Computed values

wet-etch reaction in which HF in water breaks the Si-Si bond of silicon modeled as a Si(SiH3)F2-SiH3 cluster, extra explicit waters: 3, etchant: 1 M, mechanism: associative / PBE0-D3(BJ)/SMD//B3LYP-D4 (remark: this method missed its lab check) / Gibbs energy barrier at 25 °C (largest rise from the reactants or any minimum reached first): 78.1 kJ/mol / log10 of the Eyring rate per bond in s⁻¹ (25 °C, 1 mol/L of etchant): -0.9
Si–C bond-breaking reaction of Si(OH)3-C(SiH3)3 (a cluster modeling SiC or SiCO) with HF2⁻ in water, microsolvated by 3 extra waters, 1 mol/L etchant, associative route, not the most favorable path found / r²SCAN-D4/SMD//B3LYP-D4 (remark: this method missed its lab check) / Gibbs energy barrier at 25 °C (largest rise from the reactants or any minimum reached first): 74.3 kJ/mol
F⁻-mediated aqueous Si–N bond hydrolysis in the Si(NHSiH3)2(OH)-NHSiH3 cluster model of SiN_x, extra explicit waters: 3, etchant: 1 M, mechanism: associative / PBE0-D3(BJ)/SMD//B3LYP-D4 (remark: this method missed its lab check; ωB97M-V's Si-N barriers are far below those from measured etch rates) / Gibbs energy barrier at 25 °C (largest rise from the reactants or any minimum reached first): 92.1 kJ/mol / log10 of the Eyring rate per bond in s⁻¹ (25 °C, 1 mol/L of etchant): -3.3
cleavage of the Si-N bond in Si(NHSiH3)2F-NHSiH3 (Si3N4 cluster model) by aqueous HF in the presence of HCl, extra explicit H2O: 3, etchant: 1 mol/L, preassociated, mechanism: associative, path: alternative to lowest found / ωB97M-V/C-PCM//B3LYP-D4 (remark: this method missed its lab check; ωB97M-V's Si-N barriers are far below those from measured etch rates) / Gibbs energy barrier at 25 °C (largest rise from the reactants or any minimum reached first): 42.7 kJ/mol